With DFT (r2SCAN), we obtain for Ti₂Ag (I4/mmm, #139) a high-frequency edge of the phonon DOS of 296 cm-1, a mean phonon frequency of 179 cm-1, a ΘD from the first moment of the phonon DOS of 344 K, a widest phononic band gap of 0 cm-1, a zero-point energy of 33.3 meV atom⁻¹ and a mass-specific isochoric heat capacity at 298 K of 0.342 J/g·K.
Calculations on Eu(OH)I (C2/m) with DFT (r2SCAN) yield a high-frequency edge of the phonon DOS of 3748 cm-1, an ωLO,max at Γ of 3748 cm-1, a mean phonon frequency of 518 cm-1, a ΘD from the first moment of the phonon DOS of 994 K, a widest phononic band gap of 3076 cm-1 and a zero-point energy of 96.3 meV atom⁻¹.
Calculations on Pr₂(C₂O₄)(HPO₃)₂·4H₂O (P-1, #2) with DFT (r2SCAN) yield a high-frequency edge of the phonon DOS of 3686 cm-1, an ωLO,max at Γ of 3686 cm-1, a mean phonon frequency of 864 cm-1, a ΘD from the first moment of the phonon DOS of 1658 K, a widest phononic band gap of 852 cm-1 and a zero-point energy of 160.8 meV atom⁻¹.
With r2SCAN+rVV10, we obtain for NbS₄ (C2/c, #15) a high-frequency edge of the phonon DOS of 541 cm-1, a mean phonon frequency of 263 cm-1, a ΘD from the first moment of the phonon DOS of 505 K, a widest phononic band gap of 137 cm-1, a zero-point energy of 49.0 meV atom⁻¹ and a mass-specific isochoric heat capacity at 298 K of 0.482 J/g·K.
With DFT (r2SCAN), we obtain for MnNiP (P-62m, #189) a high-frequency edge of the phonon DOS of 411 cm-1, a mean phonon frequency of 229 cm-1, a ΘD from the first moment of the phonon DOS of 438 K, a widest phononic band gap of 16 cm-1, a zero-point energy of 42.5 meV atom⁻¹ and a mass-specific isochoric heat capacity at 298 K of 0.463 J/g·K.
Calculations on Y₂O₂(SeO₄) (I4₁/acd, #142) with DFT (r2SCAN) yield a high-frequency edge of the phonon DOS of 923 cm-1, a mean phonon frequency of 379 cm-1, a ΘD from the first moment of the phonon DOS of 728 K, a widest phononic band gap of 192 cm-1, a zero-point energy of 70.6 meV atom⁻¹ and a mass-specific isochoric heat capacity at 298 K of 0.474 J/g·K.
Calculations on Cr₄OF₁₁ (C2, #5) with r2SCAN+U yield a high-frequency edge of the phonon DOS of 679 cm-1, an ωLO,max at Γ of 674 cm-1, a mean phonon frequency of 338 cm-1, a ΘD from the first moment of the phonon DOS of 649 K, a widest phononic band gap of 17 cm-1 and a zero-point energy of 62.9 meV atom⁻¹.
Calculations on HoMoB₄ (Pbam, #55) with DFT (r2SCAN) yield a high-frequency edge of the phonon DOS of 897 cm-1, a mean phonon frequency of 473 cm-1, a ΘD from the first moment of the phonon DOS of 907 K, a widest phononic band gap of 56 cm-1, a zero-point energy of 87.9 meV atom⁻¹ and a mass-specific isochoric heat capacity at 298 K of 0.320 J/g·K.
Calculations on cubic CdO2 (Pa-3) with DFT (r2SCAN) yield a high-frequency edge of the phonon DOS of 874 cm-1, a mean phonon frequency of 312 cm-1, a ΘD from the first moment of the phonon DOS of 598 K, a widest phononic band gap of 466 cm-1, a zero-point energy of 58.0 meV atom⁻¹ and a mass-specific isochoric heat capacity at 298 K of 0.419 J/g·K.
With DFT (r2SCAN), we obtain for FeZr₂S₄ (Cm, #8) a high-frequency edge of the phonon DOS of 403 cm-1, an ωLO,max at Γ of 393 cm-1, a mean phonon frequency of 227 cm-1, a ΘD from the first moment of the phonon DOS of 436 K, a widest phononic band gap of 22 cm-1 and a zero-point energy of 42.3 meV atom⁻¹.
With DFT (r2SCAN), we obtain for Pd₂In (Pnma, #62) a high-frequency edge of the phonon DOS of 200 cm-1, a mean phonon frequency of 124 cm-1, a ΘD from the first moment of the phonon DOS of 238 K, a widest phononic band gap of 0 cm-1, a zero-point energy of 23.0 meV atom⁻¹ and a mass-specific isochoric heat capacity at 298 K of 0.221 J/g·K.
Calculations on Li₂B₃O₄F₃ (P2₁2₁2₁, #19) with DFT (r2SCAN) yield a high-frequency edge of the phonon DOS of 1492 cm-1, a mean phonon frequency of 574 cm-1, a ΘD from the first moment of the phonon DOS of 1101 K, a widest phononic band gap of 112 cm-1, a zero-point energy of 106.7 meV atom⁻¹ and a mass-specific isochoric heat capacity at 298 K of 1.04 J/g·K.